Simulation summary

compound  space group  method  ΔE_f [eV per atom]
RaSrCaFeO6  F-43m, No. 216  OFR2  -2.2